transition-state theory on r2SCAN+rVV10 (no better than guessing on published processes) run on pristine Co(0001) compared to a-SiO2 with a surface OH density of 4.1 per nm², initial uptake of dicarbonyl(methylcyclopentadienyl)(nitrosyl)molybdenum with no inhibitor, precursor gas at 10 Pa (remark: this method missed its lab check on sticking probabilities; first steps on ideal surfaces, not a film's selectivity; one patch of a glass that a learned potential made; the slab has a lower form; this approach missed its lab check on selectivity; uptake on Co(0001) may be too high) finished: base-10 logarithm of the uptake rate on Co(0001) relative to SiO2 at 150 °C = 13.4, base-10 logarithm of the uptake rate on Co(0001) relative to SiO2 at 250 °C = 11.8, base-10 logarithm of the uptake rate on Co(0001) relative to SiO2 at 350 °C = 10.7